Computed values

crystal & space group & case & theory & remark & result \\
\hline
Ga-on-In substitutional defect near the amorphous HfO$_{2}$/amorphous In$_{2}$O$_{3}$ heterointerface & - & 3.1 Å into the amorphous In2O3 from interface 1 & HISS & one site in one model; the glass itself may hold the carrier; the same calculation in HSE06 missed its lab check & defect level (+2/0) above E$_{V}$ of a-In$_{2}$O$_{3}$ 2.05 eV \\
CH$_{3}$CH$_{2}$I_ads on tungsten (110) & - & - & RPBE//rev-vdW-DF2 & the same calculation in rev-vdW-DF2 missed its lab check & E$_{ad}$ (negative = bound) -0.52 eV; reaction energy to form it from the gases CH$_{4}$, HI and H$_{2}$ 0.95 eV \\
α-cristobalite SiO$_{2}$(101) with a single-silanol density of 4.9 nm⁻² & - & reaction O-H* + SiHCl3 → O-SiCl3* + H2 (first ligand exchange), 1.63 nm² cell & HSE06-D3(BJ)//r²SCAN+rVV10 with a CCSD(T) cluster correction & not checked against measurements & binding energy of the reactant to the surface (negative if bound) -0.50 eV; energy of reaction ΔE$_{r}$ (reactants and products both separated) -1.37 eV; relative energy of the adsorbed product state before desorption (separated reactants = 0) -1.43 eV; ΔE$_{des}$ (gaseous product) 0.06 eV \\
gas-phase dissociative ionization e⁻ + InCl2(StBu) → InCl(StBu)⁺ + Cl + 2 e⁻ & - & - & PBE0-D3(BJ)//ωB97X-D3(BJ) & not checked against measurements & 0 K thermochemical threshold energy 10.79 eV \\
Si_3≡Si• defect near the interface of the HfO$_{2}$/SiO$_{2}$/Si(001) stack & - & 0.6 Å into the Si from interface 4, the lower (001) face of Si against SiO2, total charge 0, reaction: Si• + HF → Si-F + H & HSE & one path at one site in one model; the released atom ends up bonded, not free; not checked against measurements & energy of the transition state with respect to the neutral dangling bond plus free HF 1.33 eV; energy of the final state with respect to the neutral dangling bond plus free HF 0.03 eV; reaction energy for infinitely separated reactants and products 0.62 eV \\
InGaZnO$_{4}$ in the amorphous state & - & O atom (bonded to 1 In and 3 Zn at 1.93 to 2.33 Å), defect-free, quenched sample 5 & HSE06 on r²SCAN geometries & such values missed their lab check; a learned potential made the glass & ¹⁷O quadrupolar coupling constant C_Q 3.08 MHz \\
4H-SiC & P6$_{3}$mc & diffusion of the Sn$_\text{Si}$-V$_\text{Si}$ complex, path: the lowest for long-range travel within one plane, charge 0 & HSE & not checked against measurements & activation energy for migration 6.32 eV \\
CHOH* → HCO* + H* on Al/Ir-terminated IrAl(110) & - & - & RPBE//rev-vdW-DF2 & - & forward activation barrier from the adsorbed reactant 0.42 eV \\
an isolated pair of neutral Ni and I atoms & - & lowest electronic state found, relative to the separate atoms & scalar-relativistic ωB97M-V & not checked against measurements & interaction energy ΔE$_{int}$ at 0.3 Å 9101.8 eV; interaction energy ΔE$_{int}$ at 0.35 Å 6118.4 eV; interaction energy ΔE$_{int}$ at 0.4 Å 4294.1 eV; interaction energy ΔE$_{int}$ at 0.45 Å 3062.5 eV; interaction energy ΔE$_{int}$ at 0.5 Å 2180.7 eV; interaction energy ΔE$_{int}$ at 0.6 Å 1176.4 eV \\
the gas-phase reaction Ag(hfac)(N2) → Ag(hfac) + N2 & - & hfac: hexafluoroacetylacetonato & ωB97M-V//PBE0-D3(BJ) & not checked against measurements & BDE at 298 K 31.2 kJ/mol; Gibbs free energy of reaction at 298 K and 1 bar -6 kJ/mol; Gibbs free energy of reaction at 500 K and 1 bar -33 kJ/mol; Gibbs free energy of reaction at 700 K and 1 bar -60 kJ/mol \\
a-TiO$_{2}$ (4.1 OH/nm²) & - & reaction O-H* + TiCl4 → O-TiCl3* + HCl at a full inhibitor layer of acetic acid (bound by AcOH + OH* → C2H3O2* + H2O; 4.1 per nm²), less one molecule per cell,, 1.46 nm² cell & optB88-vdW//r²SCAN+rVV10 & not checked against measurements; one patch of a glass that a learned potential made & ΔE$_{TS}$ (vs. separated reactants) -0.51 eV; activation energy from the adsorbed state 0.32 eV; ΔE$_{TS}$ = E$_{TS}$(with inhibitor) − E$_{TS}$(without inhibitor), best site on each surface 0.49 eV; ΔE$_{rxn}$ (separated reactants → adsorbed products) -0.93 eV; reaction energy including product desorption, relative to the separated reactants -0.56 eV \\
initially clean β-Si$_{3}$N$_{4}$(10$\bar{1}$0) with 3.0 N/nm² replaced by Cl (3 Cl per N) & - & reaction N(surface) + 3 HCl(g) → 3 Cl(surface) + NH3(g), 1.32 nm² cell & r²SCAN+rVV10 & not checked against measurements; a rebuilt layer, which a real surface needn't reach; this coverage is unstable against its neighbours, or a lower structure was missed & mean ΔE$_{rxn}$ from zero up to this coverage -3.98 eV; avg. reaction energy, initial coverage 2.3 nm⁻², final coverage as stated -0.91 eV \\